Calculated properties

Zr3Se2S (space group R32)
functional: OFR2
ΔH_mix relative to ZrS (P-6m2) and ZrSe (P-6m2): 18.39 meV atom⁻¹